First-principles data

formula	symmetry	case	functional	remark	effective mass of electrons [m0]
Na2LaReN4 (sodium lanthanum rhenium nitride)	I-4	-	PBEsol	-	0.83
AsF6Tl	R-3	-	PBEsol	-	0.48
LiCu2TaSeS3	C2	-	r²SCAN	doubtful	1.05
C4H8N10O8	P-1	at 1 GPa	SOGGA	doubtful	4.39
cubic AlN	F-43m	at 6 GPa	r²SCAN	-	0.37
CsYbO2 (cesium ytterbium oxide)	R-3m	-	PBEsol	-	0.43
SiSe2	I4/mcm	-	rev-vdW-DF2	-	0.53
As4BeSi2Zn	P1	-	r²SCAN	doubtful	0.35
SO3	P-421c	at 2 GPa	r2SCAN+D3(BJ)	-	0.74
Zn3Pb2S4Se	I-4m2	-	r²SCAN	doubtful: the gap is so narrow that the bands may be inverted	1.21
BiPbF7	P-1	-	HSE06	-	0.87
Sn3Br4I2	P-3m1	+1% biaxial strain in the (0001) plane	rev-vdW-DF2	-	0.51